r2SCAN+rVV10 run on Cd2PbI3Cl3 (R3) finished: enthalpy of formation = -0.95 eV atom⁻¹
r²SCAN run on NbZrAs (Pnma) finished: enthalpy of formation = -0.99 eV atom⁻¹
optB86b-vdW run on BiTe3 (R-3m) finished: enthalpy of formation = -0.11 eV atom⁻¹
rev-vdW-DF2 run on WSeS (P-6m2) finished: enthalpy of formation = -0.71 eV atom⁻¹
r²SCAN run on HfSeS (P3m1) finished: enthalpy of formation = -1.68 eV atom⁻¹
r²SCAN run on Mn2NH (P4/mmm) finished: enthalpy of formation = -0.36 eV atom⁻¹
r²SCAN run on TcKO3 (Pm-3m) finished: enthalpy of formation = -1.80 eV atom⁻¹
r2SCAN+rVV10 run on NaInNb2Te4 (P-3m1) finished: enthalpy of formation = -0.58 eV atom⁻¹
r2SCAN+rVV10 run on skutterudite Ir2Sn3Te3 finished: enthalpy of formation = -0.45 eV atom⁻¹
r2SCAN+rVV10 run on Pb5I2F8 (R3m) finished: enthalpy of formation = -2.19 eV atom⁻¹
r²SCAN run on K3AsSeS3 (R3c) finished: enthalpy of formation = -1.02 eV atom⁻¹
r2SCAN+rVV10 run on PtRb2C2 (P-3m1) finished: enthalpy of formation = -0.13 eV atom⁻¹
r²SCAN run on Th4Si3Te2 (P-3m1) finished: enthalpy of formation = -1.05 eV atom⁻¹
GGA-PBEsol run on IrHf2Si2 (P4/mbm) finished: enthalpy of formation = -1.03 eV atom⁻¹
r2SCAN+rVV10 run on PdGa5 (I4/mcm) finished: enthalpy of formation = -0.23 eV atom⁻¹
r2SCAN+rVV10 run on InSiHS (P-3m1) finished: enthalpy of formation = -0.32 eV atom⁻¹
r²SCAN run on AlBa4Ge3 (Pmm2) finished: enthalpy of formation = -0.61 eV atom⁻¹
r²SCAN run on Pt3Zn2O8 (R-3m) finished: enthalpy of formation = -0.91 eV atom⁻¹
r²SCAN run on WTaAs2 (P-6m2) finished: enthalpy of formation = -0.24 eV atom⁻¹
HSE06+D3 run on PdZrCl8 (P2) finished: enthalpy of formation = -1.21 eV atom⁻¹
r²SCAN run on HfSc2N (P6_3/mmc) finished: enthalpy of formation = -1.00 eV atom⁻¹
GGA-PBEsol run on AlGaPtLi (F-43m) finished: enthalpy of formation = -0.73 eV atom⁻¹
GGA-PBEsol run on Sr2As (I4/mmm) finished: enthalpy of formation = -0.89 eV atom⁻¹
r²SCAN run on KCu8Se8 (Cmmm) finished: enthalpy of formation = -0.29 eV atom⁻¹
HSE run on BiBO3 (P2_1/c) finished: enthalpy of formation = -1.86 eV atom⁻¹
HSE06+D3 run on RbSb4F13 (I4/m) finished: enthalpy of formation = -2.39 eV atom⁻¹
r²SCAN run on perovskite ScHoO3 finished: enthalpy of formation = -3.89 eV atom⁻¹
r2SCAN+rVV10 run on NbHTe2 (R3m) finished: enthalpy of formation = -0.56 eV atom⁻¹
r2SCANh run on CoNiLi2O4 (P2/m) finished: enthalpy of formation = -1.71 eV atom⁻¹
r²SCAN run on Cd5Au3 (I4/mcm) finished: enthalpy of formation = -0.21 eV atom⁻¹
r²SCAN run on AgPt (P4/mmm) finished: enthalpy of formation = 0.02 eV atom⁻¹
r²SCAN run on PbBaBr3Cl (P2_1/m) finished: enthalpy of formation = -1.90 eV atom⁻¹